rev-vdW-DF2//r²SCAN+rVV10 gives the reaction Ru(EtCp)2 → Ru(EtCp)* + EtCp* (Ru(EtCp)2 = bis(ethylcyclopentadienyl)ruthenium) on Cu2O(100) surface bearing 5.6 bridging OH groups per nm², representing the native oxide of copper (1.43 nm² surface unit cell) (remark: r2SCAN+rVV10 missed its lab check on barriers; the saddle may be that of another motion) an activation barrier relative to the adsorbed state of 3.40 eV and an energy of the transition state with respect to the separated reactants of 2.53 eV.
TASK predicts that a near-interface H_i at the GaN(0001)/Al2O3 interface (interface 1: amorphous Al2O3 on the (0001) Ga-terminated face of GaN, site 0.6 Å into the Al2O3, bonded to 1 O at q = +1, to 1 Al at q = -1) (remark: one site in one model; shallow levels aren't counted; its depth differs with its charge) has an equilibrium charge state with E_F = E_VBM of GaN of 1 e and a favored charge state under n-type-limit conditions, E_F = E_C of GaN of -1 e.
PBEsol + Boltzmann transport with a constant mean free path gives D022 VNi3 (#139) (after r2SCAN structural relaxation) (remark: the same calculation in r2SCAN missed its lab check) an apparent charge-carrier density from the modulus of the mean Hall constant at 295 K of 14.9 ×10²² cm⁻³ and a μ_H(295 K) per nm of mean free path of 0.358 cm²/Vs.
RPBE predicts that B grain-boundary diffusion in the Σ = 11 (113)[1-10] symmetric tilt GB of FCC Rh (remark: the same calculation in r2SCAN missed its lab check) has a ΔE for moving the solute from its most stable bulk Rh site to the segregation site (negative = downhill) of -0.75 eV.
rev-vdW-DF2 gives the band of the Mo-O stretch of O bonded to Al and Mo (mixed with the Al-O stretch of O bonded to Al and Mo; one mode per cell) at the reacting site after the step MoO2Cl2 → MoO2Cl* + Cl* on bare AlN(10-10) (0.9 nm² supercell) (remark: the product may have lower forms) a mean internuclear distance r of the bonds taking part in the stretch of 1.841 Å.
r²SCAN-D4//ωB97X-D3(BJ) predicts that the gas-phase dissociation RuO2I2 → RuOI2 + O (remark: not checked against measurements; a ground state's spin is unsure) has a dissociation energy at 0 K of 4.54 eV.
r2SCAN predicts that NbN (#225) (stretched along [111], otherwise unconstrained) (remark: in r2SCAN the structure is unstable, or nearly so, even before it's strained) has a stored elastic energy at 45% elongation of 1289.9 meV/atom, a stored elastic energy at 47.5% elongation of 1429.6 meV/atom, a stored elastic energy at 50% elongation of 1570.2 meV/atom, a stored elastic energy at 52.5% elongation of 1710.8 meV/atom, a stored elastic energy at 55% elongation of 1851.0 meV/atom and a stored elastic energy at 57.5% elongation of 1990.0 meV/atom.
HSE06 gives a substitutional manganese impurity at the gallium site (MnGa) in α-Ga2O3 (chemical potentials referenced to the elemental phases) (remark: a hybrid suits this metal reservoir poorly; not checked against measurements) an energy of defect formation with the Fermi level at the gap centre of -0.16 eV, an equilibrium charge state for a mid-gap Fermi level of 1 e, a ΔE_f(q = +1) with the Fermi energy at the VBM of -2.48 eV, a ΔE_f(q = 0) with the Fermi energy at the VBM of -0.03 eV and a ΔE_f(q = -1) with the Fermi energy at the VBM of 3.34 eV.